| Compound | Symmetry | Case | Method | Remark | Result |
|---|---|---|---|---|---|
| LiScI4 | #12 | sulfur-for-iodine substitution (next to 1 Li and 2 Sc), on 1 of 24 sublattice sites | r2SCAN+D3(BJ)-ATM | - | theoretical widest gap in the density of states around EF 1.681 eV; theoretical HOMO-LUMO gap 0.000 eV |
| MnBi2Te4 | #2 | neutral manganese monovacancy (site 2 of 2), calculated in a cell of 28 atoms | optPBE-vdW | not the ground state | net spin magnetisation per cell 13.01 μ_B; maximum site-projected spin moment 4.101 μ_B |